| compound | symmetry | theory | result |
|---|---|---|---|
| K3Pu2ZrTe6 | C2/m | r2SCAN+rVV10 | hole mass along the b-axis 14 m₀; hole effective mass at 8° from the c* axis 28 m₀ |
| BaMnF$_{5}$ (barium manganese fluoride) | P2$_{1}$2$_{1}$2$_{1}$, No. 19 | r2SCAN+U | hole mass along the b-axis 4.7 m₀; a-axis hole mass m$_{h}$,a 4.9 m₀; hole eff. mass (c direction) 5.6 m₀ |
| Mn2Ge2O7 | C2/m | r2SCAN+U | a-axis hole mass m$_{h}$,a 0.59 m₀; hole mass along the b-axis 1.1 m₀ |
| MgV3O8 | Cm | r2SCAN+U | hole mass along the b-axis 2.3 m₀; a-axis hole mass m$_{h}$,a 22 m₀ |
| AgCoF3 | P-1 | r2SCAN+U | hole mass 22° off [11$\bar{1}$] 5.5 m₀; hole mass 11° off [1$\bar{1}$0] 7.3 m₀; hole mass 10° off [011] 13 m₀ |
| SmCoH$_{6}$ (samarium cobalt hydride) | R$\bar{3}$m, No. 166 | r2SCAN | in-plane (ab) hole effective mass 4.9 m₀; hole eff. mass (c direction) 5.1 m₀ |
| K2Zn3O4 | C2/c | r2SCAN | hole mass along the b-axis 2.2 m₀; hole effective mass at 6° from the c* axis 2.8 m₀; valence-band hole effective mass at an angle of 6° to a 3.2 m₀ |
| Sr(N3)2 | Fddd | r2SCAN | hole mass along the b-axis 2.8 m₀; a-axis hole mass m$_{h}$,a 6.3 m₀; hole eff. mass (c direction) 28 m₀ |
| KAgMgF$_{4}$ (potassium silver magnesium fluoride) | I4mm, No. 107 | r2SCAN | in-plane (ab) hole effective mass 3.0 m₀ |
| ordered Rb$_{0.8}$K$_{0.2}$F | I4/m, No. 87 | r2SCAN | in-plane (ab) hole effective mass 28 m₀; hole eff. mass (c direction) 2.3 m₀ |
| KV$_{2}$O$_{4}$(IO$_{3}$)$_{3}$ | Ima2, No. 46 | r2SCAN | hole eff. mass (c direction) 0.90 m₀; a-axis hole mass m$_{h}$,a 8.8 m₀; hole mass along the b-axis 15 m₀ |
| Li$_{2}$SrMnCl$_{8}$ (lithium strontium manganese chloride) | P$\bar{1}$, No. 2 | r2SCAN+U+rVV10 | hole effective mass at 15° from the b axis 1.4 m₀; m$_{h}$ at 16° to the (100) plane normal 4.4 m₀; hole effective mass at 2° from the c* axis 47 m₀ |